{"compound": "Si vacancy with added 4 H near the interface of HfO2/SiO2 on Si(001)", "system": "3.0 Å inside the Si from interface 1, where its top (001) surface meets SiO2", "method": "HSE06", "remark": "one site in one model; a nearby site is lower; a lower state of another sort isn't counted; not checked against measurements", "binding energy (positive if bound) relative to 4 separate atoms of interstitial H 6.5 Å into the Si (Fermi level at the VBM of Si) [eV]": 6.55, "binding energy (positive if bound) relative to 4 separate atoms of interstitial H 6.5 Å into the Si (Fermi level at mid-gap of Si) [eV]": 8.91}